Q: What does DFT-r2SCAN give for YPt₆Cu intermetallic [P4/mmm]?
A: The electric field gradient Vzz at Y is -1.50 ×10²¹ V/m², the (Vxx − Vyy)/Vzz at the Y site is 0.00, the electric field gradient Vzz at Cu is 0.49 ×10²¹ V/m², the (Vxx − Vyy)/Vzz at the Cu site is 0.00, the absolute value of the nuclear quadrupole coupling constant of copper is 2.58 MHz and the frequency of the uppermost Cu NQR line is 1.29 MHz.